bare Ta(110), C atom (bonded to O and Mo; one of 2 alike) of intact adsorbed Mo(CO)6, coverage 0.81 per nm² by PBEsol ΔSCF on r2SCAN+rVV10 geometries (remark: its lab check passed, but had no case like this) => C 1s binding energy (referenced to the Fermi level, calibrated to one measured line) 285.81 eV
amorphous InGaZnO4 of low density (4.75 g/cm³), metal atom (of those within 4 Å) whose 1s level changes most at an O vacancy (charge +2) by HSE06 ΔSCF on r2SCAN geometries (remark: not checked against measurements; a learned potential made the glass; some sites include a lasting rearrangement of the glass) => 1σ spread of the Zn 2p core-level binding-energy shift over 14 sites where that atom is Zn 0.53 eV